Q: What does r2SCAN+rVV10 give for the band of the bend of OH bonded to Si (the lower in wavenumber of 2 such; one mode per cell) at the reacting site after the step O-HfCl3* + tBuOH → O-HfCl2(OtBu)* + HCl (earlier: HfCl4 binds at O-H and loses Cl as HCl) on α-cristobalite SiO2(101) surface with 4.9 single silanol groups per nm² (1.6 nm² cell) (remark: such values missed their lab check in r2SCAN+rVV10; the product may have lower forms)?
A: The ν̃_harm is 868 cm⁻¹.